Computed values

beta-indium(III) sulfide | r²SCAN | m_n* parallel to the (001) plane 0.19 mₑ | electron effective mass along [001] 0.22 mₑ
Fr2RbAsF6 (Fm-3m) | HSE | calculated E_g 5.71 eV
Pb₁₀O₄(BO₃)₃I₃ (Cc) | r2SCAN shifted to the HSE06 gap | direct absorption onset at α = 1 μm⁻¹ 3.63 eV | calculated absorption threshold measured from the band-gap energy 0.33 eV | direct absorption onset at α = 10 μm⁻¹ 4.02 eV | direct optical absorption coefficient α at λ = 589 nm 0.00 per μm | photovoltaic efficiency limit of a 0.5 μm film from direct optical transitions 0.9 %
Al(SeH)Se (Pm) | HSE | calculated E_g 3.81 eV
Zr₈FeGa₂ (C2/m) | r²SCAN | magnetic Curie temperature 21 K | magnetic ordering temperature in the mean-field approximation 32 K | Curie–Weiss temperature 32 K | magnon band width 55 meV
BaSr₂Al₂P₄ (C2/m) | r2SCAN+rVV10 | C44 24.5 GPa | C55 25.7 GPa | C66 31.4 GPa | C15 -1.8 GPa | C25 -3.6 GPa | C35 11.3 GPa
C₁₀H₆OS₂ (P2₁2₁2₁) | r2SCAN + spin-orbit coupling | spin-orbit-induced spin splitting in the valence band 0.00 meV | conduction band spin-splitting energy 1 meV
V₃CoNi₄ (I4/mmm) | r²SCAN | ratio of absorption cross-section to particle volume for a small sphere suspended in water at wavelengths of 400 to 700 nm 8.8 μm²/μm³ | ratio of absorption cross-section to particle volume for a small sphere suspended in water at wavelengths of 700 to 1350 nm 2.9 μm²/μm³